First-principles data

orthorhombic red lead (Pb3O4) [Pbam], (100) biaxial strain, ε_∥ = +1.5%, ε_⊥ = 0 by DFT (PBEsol) → lowest zone-center optical phonon frequency (negative if imaginary) 29.56 cm^-1, orientationally averaged electronic relative permittivity ε_r,∞ 6.743, n_avg (long-wavelength limit, mean over directions) 2.597; vs measured: unstrained Pb3O4 (P42/mbc): refractive index = 2.5
cubic WRu2Zn [Fm-3m], at 5 GPa by DFT (r2SCAN) → calculated band gap 0.00 eV
cubic ZrV3C4 [Pm-3m], at the lattice parameters of TaV3C4 by WC → DOS near E_F (about ±0.2 eV) 0.517 states/eV per atom
tetragonal ordered BeS0.5Se0.5 [P-4m2], at 4 GPa by DFT (r2SCAN) → relative change in volume ΔV/V_0 -4.107 %
rhombohedral copper gallium sulfide (CuGaS2) [R-3m] by DFT (r2SCAN) → hole effective mass (harmonic mean over directions) 0.635 m₀; vs measured: CuGaS2 (chalcopyrite, I-42d): hole mass = 0.69 m_e
orthorhombic Ag2GeTe3 [Imm2] by hybrid DFT (HSE06) → ΔE_f -0.14 eV per atom
rhombohedral Cd4SSe2Te [R3m] by r2SCAN+SOC → ΔE_f -0.70 eV per atom
hexagonal Y3NiGa3Si2 [P-62m] by hybrid DFT (HSE06) → DOS near E_F (about ±0.2 eV) 0.367 states/eV per atom
Ta8Ir [I4/mmm] by DFT (PBEsol) → ΔE_f -0.19 eV per atom
PtPd3Mn4 [I4/mmm], -2.4% uniaxial strain along [100] by SevenNet-0 (machine-learned potential) → maximum phonon frequency at Γ (simulation cell) 225.2 cm^-1, strain energy 1.706 meV/atom, uniaxial tensile stress (negative in compression) -1.778 GPa
orthorhombic CsNa5H4F2 [Cmmm] by DFT (PBEsol) → orientationally averaged electronic relative permittivity ε_r,∞ 2.884, n_avg (long-wavelength limit, mean over directions) 1.698
α-titanium, +3% [11-20]/[1-100] shear strain by DFT (PBEsol) → lowest zone-center optical phonon frequency (negative if imaginary) 125.0 cm^-1